PBEsol+U+V (U and V by linear response) run on Nb3TiS6 (P6322), element: Ti finished: band gap by PBEsol+U+V = 0.34 eV